Simulation summary

Compound; Space group; Theory; Remark; Calculated band gap [eV]
Gd3NCl6; #2; HSE06; -; 4.92
Sc6ZnS4; #63; HSE06; -; 0.00
TaKSe3; #186; r2SCAN+rVV10; -; 0.00
CrCu3O6; #148; HSE06; -; 0.79
Mg2CdBr6·12H2O; R-3; HSE06; -; 4.89
C7H12O6; #4; HSE06; -; 5.79
FrNdSe2; R-3m; HSE06; 4f levels left out; 2.55
perovskite VGdO3; -; HSE06; -; 2.33
MgNi3Ge2; P63/mmc; HSE06; -; 0.00
C20H6F12O12S4; #2; HSE06; -; 3.10
CrCePO; #129; r2SCAN; -; 0.00
K2PaNpSe4; P2/m; HSE06; -; 0.00